Simulation summary

| formula | symmetry | theory | computed band-gap energy [eV] |
|---|---|---|---|
| Sc4GeSe3 | P2/c | r²SCAN-L | 0.00 |